Computed values

With r2SCAN+rVV10, we obtain for tetrakis(dimethylamido)titanium adsorbed on bare cobalt(0001) (simulation cell cross-section 0.84 nm²) (remark: crowded by its periodic images) a d(Ti_ads–Co_surf), shortest of 2.73 angstrom, a d(N_ads–Co_surf), shortest of 2.09 angstrom, a Δd_max(Ti–N)/d0 upon adsorption of 5 % and a net Bader charge of the adsorbed molecule of -0.21 e.